First-principles data

compound & space group & case & functional & remark & result \\
\hline
O vacancy with added NH near the a-La2O3/a-SiO2 interface & - & 0.5 Å into the amorphous La2O3 from interface 1 & HISS & one site in one model; not checked against measurements & binding energy (positive if bound) relative to a free NH radical (charge +1 before and after) 4.85 eV; binding energy (positive if bound) relative to a free NH radical (charge 0 before and after) 6.13 eV; binding energy (positive if bound) relative to a free NH radical (Fermi level at mid-gap of amorphous La2O3) 6.13 eV \\
hydroxylated (001) surface of monoclinic HfO2 with 7.6 bridging OH groups per nm² & - & band of the O-H stretch of OH bonded to two Hf (2 modes per cell) at the reacting site after the step O-H* + O-HfCl3* → (O)2HfCl2* + HCl (earlier: HfCl4 binds at O-H and loses Cl as HCl; one surface proton had also moved), 1.1 nm² cell & rev-vdW-DF2 & such values missed their lab check in r2SCAN+rVV10; the product may have lower forms & harmonic wavenumber (intensity-weighted mean) 3697 cm-1 \\
SiH3 adsorbed on Rh(211) precovered with 1.7 hfac per nm² & - & 1.78 nm² cell, hfac: hexafluoroacetylacetonate & optB88-vdW//rev-vdW-DF2 & the same calculation in rev-vdW-DF2 missed its lab check on clean surfaces; an adsorbed state may be short-lived; a bond is so stretched that an adsorbate may be little more than its pieces; the layer has a lower arrangement that the search missed; the search may have missed a lower arrangement of the layer; the clean surface's cell may differ in width & change in adsorption energy from the clean surface (positive if weaker) 0.03 eV \\
reactant complex of the gas-phase abstraction Si(CH3)3(N(CH3)2) + Cl → Si(CH3)3(N(CH2)(CH3)) + HCl & - & doublet & ωB97X-D3(BJ) & - & entropy at 298 K and 1 bar relative to the separated reactants -125.6 J/(mol K); N-Cl distance (additional bond between the two reactants) 2.40 Å; N-Cl Mayer bond order (additional bond between the two reactants) 0.42; total Hirshfeld charge on the first reactant's atoms 0.28 e; net spin population on the first reactant's atoms 0.48 \\
unmodified nickel (111) & - & ordered monolayer of the phosphonic acid C6H7O3P (R-PO(OH)2 → RPO3* + H2, R = phenyl), 3.85 molecules per nm², 2 per cell & rev-vdW-DF2 & this kind of calculation missed its lab check; such changes were mostly too negative & change in work function on coating -1.31 eV \\
cyclo[CH(SiCl)CHCHCHCH]* → (Cp)* + SiCl* on the Sc/Si-terminated ScSi(010) surface (axes c < a < b) & - & - & r2SCAN+rVV10//rev-vdW-DF2 & the same calculation in rev-vdW-DF2 missed its lab check; the path may rise further; only an estimate, as no saddle converged & activation barrier from the adsorbed reactant 0.31 eV \\
dimerized Ge(100) (2×1) with a monolayer of H, one on each dimer atom & - & Cl atom (bonded to Hf; one of 4 alike) of intact adsorbed HfCl4, coverage 0.78 per nm² & HSE06 ΔSCF on r2SCAN+rVV10 geometries & its lab check passed, but had no case like this & core-level Cl 2p3/2 binding energy (from the vacuum level of the adsorbate-free surface, calibrated to one measured line) 204.29 eV \\
θ-Al2O3 & C2/m & N on O's site next to Si on Al's site, in its lowest form at each charge & HSE06 & the supercell may bias an open shell's anisotropy; not checked against measurements & lowest principal value of the elastic dipole (positive if it expands the crystal) (charge +1, Fermi level at the valence band top) -4.3 eV; middle principal value of the elastic dipole (positive if it expands the crystal) (charge +1, Fermi level at the valence band top) 2.2 eV; highest principal value of the elastic dipole (positive if it expands the crystal) (charge +1, Fermi level at the valence band top) 2.5 eV \\
H-covered silicon (001) surface with 2×1 periodicity, apart from the reaction site, containing one subsurface P atom just under the reaction site & - & reaction SiH2Cl2(g) → SiH2Cl* + Cl* (dissociative adsorption) at the two atoms of one dimer (bare Si and bare Si), 2.36 nm² cell & rev-vdW-DF2//r2SCAN+rVV10 & r2SCAN+rVV10 missed its lab check on barriers; a lower path may exist & activation barrier (from the adsorbed state) 0.26 eV; overall barrier (largest rise from any state to a later one) 0.26 eV \\
product complex of the gas-phase oxygen transfer WCp2 + N2O → WOCp2 + N2 & - & triplet & r2SCAN-D4//ωB97X-D3(BJ) & not checked against measurements; strong spin-orbit coupling is left out & enthalpy at 298 K relative to the separated reactants -268.8 kJ/mol \\
InGaAs2 & - & recoiling In atom, CuAu-ordered zinc blende structure, bonded to 4 As, 144-atom cell at 0 K, kicked about 3° off [-1-1-1], 67° from pointing at a bonded neighbour, on a line that passes 2.1 Å from the As atom 4.3 Å ahead & r2SCAN molecular dynamics & not checked against measurements & energy stored in the relaxed damage (after a recoil of 9.09 eV) 4.80 eV; energy stored in the relaxed damage (after a recoil of 9.95 eV) 4.80 eV \\
α-cristobalite SiO2(101) surface with 4.9 single silanol groups per nm² & - & band of the Si-O stretch of O bonded to Hf and Si (mixed with the Hf-O stretch of O bonded to Hf and Si; O-C stretch of CH3 bonded to O; one mode per cell) at the reacting site before the step O-Hf(OMe)3* + H2O → O-Hf(OH)(OMe)2* + MeOH (earlier: Hf(OMe)4 monomer binds at O-H and loses OMe as MeOH), 1.6 nm² cell & rev-vdW-DF2 & - & mean length of the stretching bonds 1.616 Å \\
Al(111) (clean) & - & band of the antisymmetric C-H stretch of CH3 bonded to N (the higher in wavenumber of 2 such; 10 modes per cell) at the reacting site after the step Hf(NMe2)4 → Hf(NMe2)3* + NMe2*, 1.1 nm² cell & r2SCAN+rVV10 & the product may have lower forms & mean length of the stretching bonds 1.096 Å; Cartesian force constant between the bond's two atoms (along the bond) 28.7 eV/Å² \\
zincblende GaAs & F-43m & complex of N replacing As and Be replacing Ga (N_As–Be_Ga), charge -1, C3v symmetry, local vibrational mode: the 3rd highest of 4 & PBEsol at r2SCAN's lattice & - & harmonic wavenumber (64-site cell, one k-point) 376 cm-1 \\
silicon-doped, cation-deficient AlN, hexagonal BN-like polymorph with planarity enforced, 6.25% dopant and 2.08% compensating vacancies on cation sites & - & clamped to the wurtzite phase's (0001) plane at -1% biaxial strain, one quasi-random Al44Si3N48 cell & r2SCAN+rVV10 & - & mean Bader charge of Al 2.53 e; mean Bader charge of Si 3.20 e; mean Bader charge of N -2.52 e \\
the aqueous cleavage of the In-O bond of In(OH)2(H2O)-OSn(OH)3 (a cluster model of an oxide of In, Ga, Zn or Sn, such as IGZO or ITO) by HCl & - & 3 further explicit waters, etchant at 1 mol/L, its parts already together, a path on which the metal first binds the new group & ωB97M-V/C-PCM//B3LYP-D4 & this method missed its lab check; the change with temperature is unreliable; the metal has fewer neighbors than in many solids, so may react far more easily than its film; the metal may hold too few waters; ωB97M-V's barriers on metals are below measured ones; forms with a further bridge, which can be much lower, were left out & log10 of the Eyring rate per bond in s⁻¹ (80 °C, 1 mol/L of preassociated etchant) 4.8 \\
a-Si3N4 with 4.3 NH2/nm² and 4.3 NH/nm² & - & etch step (*N)3SiF + HCl(g) → (*N)2SiClF + *NH (HCl breaking the Si-N back bond), at the Si that starts bonded to F at 1.61, N at 1.74, N at 1.74 and N at 1.75 Å, whose 1.74 Å bond breaks, 1.16 nm² cell & HSE06-D3(BJ)//r2SCAN+rVV10 with a ωB97M-V cluster correction & not checked against measurements; its edge-sharing tetrahedra may be unusually reactive; one patch of a glass that a learned potential made; one site of one small amorphous model; the surface is metastable, as it has a lower form & reaction energy (from the separated reactants to the product) -0.49 eV \\
Zn at the coincidence interface of Mo(110) with β-Si3N4(0001) & - & one solute atom per 1.05 nm², matched at 15:2 surface cells, rotated by 19.5°, Si3N4 strained by 3.6% and 1.5% & PBEsol & not checked against measurements; an idealized interface, with no sites tried inside the Si3N4 & segregation energy from a substitutional site in bulk Mo (negative if bound) (most stable site) -0.68 eV \\
hydroxylated hexagonal La2O3(0001), with 10.0 OH per nm² & - & reaction O-H* + O-Ta(NMe2)4* → (O)2Ta(NMe2)3* + HNMe2 (later ligand exchange; following O-H* + Ta(NMe2)5 → O-Ta(NMe2)4* + HNMe2; the grafted Ta is bonded to one O of the surface), 1.20 nm² cell & HSE06-D3(BJ)//r2SCAN+rVV10 & not checked against measurements & reaction energy (to the separated products) 1.09 eV; reaction energy (to the separated products, at the best site found) -0.42 eV; reaction energy (to the adsorbed products, before desorption) 0.17 eV; desorption energy of the gaseous product 0.92 eV \\
diamond cubic Si & - & complex of substitutional S and substitutional Ge (S_Si–Ge_Si), charge +1, spin 1/2, about C3v symmetry, nucleus: Si with 4 Si at 2.35 to 2.36 Å, 3.87 Å from the atom with the most spin, mean of 6 alike & r2SCAN on HSE06 geometries & - & net spin on the atom (in its Voronoi cell) 0.007 electrons \\
an extra Ir atom in amorphous Sc2O3 & - & mean over cells' lowest sites & DD-PBE0 on r2SCAN geometries & not checked against measurements; a learned potential made the glass & transition level above valence band (+3/+2) 2.72 eV; transition level above valence band (+2/+1) 2.84 eV; transition level above valence band (+1/-1) 3.87 eV \\
cleavage of the Sn–O bond by aqueous HF2⁻ in the SnF3-OSn(OH)3 cluster model of SnO2 & - & 3 further explicit waters, etchant at 1 mol/L, a path on which the metal first binds the new group & PBE0-D3(BJ)/SMD//B3LYP-D4 & this method missed its lab check; the change with temperature is unreliable; the metal has fewer neighbors than in many solids, so may react far more easily than its film; the metal may hold too few waters; ωB97M-V's barriers on metals are below measured ones; forms with a further bridge, which can be much lower, were left out & log10 of the Eyring rate per bond in s⁻¹ (80 °C, 1 mol/L of etchant) 0.0 \\
unsupported 6-cation-layer slab model of the rutile (P42/mnm) SnO2 (100) surface & - & 2×1 cell, with 2 NH3 taken up on each face per 30 Å² cell & r2SCAN+rVV10 & not checked against measurements; sensitive to the arrangement of H & magnitude of the difference between its faces' vacuum levels 0.02 eV \\
wurtzite ZnO & P6_3mc & complex of a Zn vacancy defect and Ag replacing Zn (Vac_Zn–Ag_Zn), charge 0, spin 1/2, about Cs symmetry, nucleus: Zn with 4 O at 1.96 to 1.98 Å, 4.39 Å from the atom with the most spin, mean of 2 alike & PBEsol on HSE06 geometries & not a gapped ground state in this method & net spin on the atom (in its Voronoi cell) 0.003 electrons \\
MoP & P-6m2 & freestanding 1.13 nm thick membrane with (11-20) surface orientation, made, 7 atomic layers, with 5.6 Cl atoms/nm² adsorbed in an ordered layer on the top face & r²SCAN & magnetic here, unlike the bulk, perhaps spuriously & height of Cl above the film's highest atom 1.55 Å; shortest distance from adsorbed Cl to Mo 2.47 Å \\
amorphous Ga-Zn-O with Ga:Zn = 1:2 & - & O atom (bonded to 1 Ga and 3 Zn; to 1 Ga and 2 Zn without the defect; 2.96 Å from the defect) at interstitial H (charge -1; as H on metal; nearest metals Zn at 1.6 Å, Zn at 1.7 Å, Zn at 2.9 Å, Zn at 3.1 Å and Ga at 3.2 Å) & HSE06 on r2SCAN geometries & such values missed their lab check; a learned potential made the glass; usually not the lowest form at this charge & quadrupole coupling C_Q of ¹⁷O -4.03 MHz \\
reaction CH3CH2I* → CH2CH2I* + H* on Ru(0001) precovered with 2.9 TMM per nm² & - & 1.02 nm² cell, tmm: trimethylenemethane & r2SCAN+rVV10//rev-vdW-DF2 & the same calculation in rev-vdW-DF2 missed its lab check on clean surfaces' barriers; further bonds break past the saddle & activation barrier from the adsorbed reactant 0.72 eV; energy of the transition state relative to the gas-phase reactant 0.32 eV \\
reaction Ru(acac)2(CO)2* → Ru(acac)(CO)2* + acac* on Al-terminated RuAl(100) precovered with 4.3 C2H5 per nm² & - & 1.61 nm² cell, acac: acetylacetonate & harmonic transition-state theory on rev-vdW-DF2 & this method missed its lab check on clean surfaces' barriers; only an estimate, as no saddle converged; may be too fast, as any rise to the separated fragments isn't counted & log10 of the forward rate constant in s⁻¹ (200 °C) 8.7; log10 of the forward rate constant in s⁻¹ (300 °C) 9.9; log10 of the forward rate constant in s⁻¹ (400 °C) 10.8 \\
amorphous In-Ga-Zn oxide (In:Ga:Zn = 10:1:1) & - & 60 In atoms, defect-free, quenched sample 7 & HSE06 on r2SCAN geometries & such values missed their lab check, which had only other elements; a learned potential made the glass & mean size of the quadrupole coupling C_Q of ¹¹⁵In (over all) 225 MHz; mean size of the quadrupole coupling C_Q of ¹¹⁵In (over the 31 bonded to 5 O) 229 MHz; mean size of the quadrupole coupling C_Q of ¹¹⁵In (over the 29 bonded to 6 O) 220 MHz \\
amorphous In-Zn-O with In:Zn = 1:3 & - & O atom (bonded to 3 In; 2.75 Å from the defect) at interstitial H (charge +1; as a hydroxyl; nearest metals Zn at 2.3 Å, In at 2.5 Å, In at 2.5 Å, In at 2.7 Å and In at 2.8 Å) & HSE06 on r2SCAN geometries & such values missed their lab check; a learned potential made the glass & quadrupole coupling C_Q of ¹⁷O 5.07 MHz \\
gas-phase abstraction Pt(CH3)2(cod) + NH2 → Pt(cyclo[CH2CH2CHCHCH2CHCHCH])(CH3)2 + NH3 & - & cod: 1,5-cyclooctadiene & PBE0-D3(BJ)//ωB97X-D3(BJ) & the same calculation in ωB97M-V missed its lab check on transition metals' reaction enthalpies & reaction enthalpy at 298 K -76.5 kJ/mol \\
reaction Mo(CH2CHCH2)Cp(CO)2* → MoCp(CO)2* + CH2CHCH2* on Mo(110) precovered with 4.6 O per nm² & - & 1.75 nm² cell & harmonic transition-state theory on optB88-vdW//rev-vdW-DF2 & the same calculation in rev-vdW-DF2 missed its lab check on clean surfaces' barriers; any barrier to entering the layer is left out; may be too fast, as any rise to the separated fragments isn't counted & log10 of the reaction probability per collision from the gas (300 °C, if the layer doesn't block it) 0.0 \\